First-principles data

When SrCuGaGe₂ [I4̄m2] is calculated with DFT-r2SCAN, the mean interband ε″ (800–2500 nm) is 27. We ran DFT-r2SCAN on YAg₃F₆ [R3̄c] and found that its electron effective mass is 0.71 mₑ. When Ti₄ZnAlO₂ [P6̄m2] is calculated with DFT-r2SCAN, the m(Zn) is 0.03 Bohr magnetons and the m(O) is 0.03 Bohr magnetons. We ran r²SCAN+rVV10 shifted to the HSE06 gap on K₄Au₂BiSb [Amm2] and found that its calculated onset energy in excess of the band gap Eg is 0.37 eV, its direct absorption onset at α = 10 μm⁻¹ is 2.24 eV, its direct-transition absorption coefficient α(589 nm) is 4.1 per μm and its ideal PCE at 0.5 μm absorber thickness (direct transitions only) is 21.1 %. When ordered Mg₀.₅Zn₀.₅Se [Pna2₁] is calculated with r²SCAN+rVV10, the K0 is 58 GPa. When CaPt6Ga4 [P-6m2] is calculated with DFT-r2SCAN, the unscreened plasma frequency is 3.81 eV, the rms electron group velocity at EF is 5.39 ×10⁵ m/s, the product of resistivity and mean free path is 19.8 ×10⁻¹⁶ Ω m², the minimum plasma frequency is 3.14 eV, the largest intraband plasma frequency is 4.10 eV and the figure of merit ρλ along the optimal transport axis is 17.5 ×10⁻¹⁶ Ω m². When Na₃NiSc₂O₆ [C2/m] is calculated with r²SCAN+U, the net magnetic moment μ is 0.00 μ_B/atom. When Y₃Ir₂AgIn₃ [P6̄2m] is calculated with DFT-r2SCAN, the E_form is -0.70 eV atom⁻¹. We ran DFT-r2SCAN on Zr₂PdGe₂ [P4/mbm] and found that its σ_abs/V for a small spherical nanoparticle in water at λ = 400–700 nm is 13 μm²/μm³ and its σ_abs/V for a small spherical nanoparticle in water at λ = 700–1350 nm is 5.2 μm²/μm³. We ran r²SCAN+rVV10 shifted to the HSE06 gap on C₁₆H₁₀ClN₃O₂Zn [P2₁/m] and found that its direct absorption onset at α = 1 μm⁻¹ is 3.51 eV, its calculated onset energy in excess of the band gap Eg is 0.15 eV, its direct absorption onset at α = 10 μm⁻¹ is 3.59 eV, its direct-transition absorption coefficient α(589 nm) is 0.00 per μm and its ideal PCE at 0.5 μm absorber thickness (direct transitions only) is 1.2 %. When Eu4OBr6 [P63mc] is calculated with r²SCAN+rVV10, the formation energy relative to the convex hull is 0.0 meV atom⁻¹, the crystal binding energy relative to isolated atoms is 4.46 eV atom⁻¹ and the D_calc is 6.02 g/cm³. When C₁₈H₂₀Cl₆N₂Si₂ [P1̄] is calculated with r²SCAN+rVV10, the formation energy relative to the convex hull is 148 meV atom⁻¹, the crystal binding energy relative to isolated atoms is 4.72 eV atom⁻¹ and the D_calc is 1.54 g/cm³.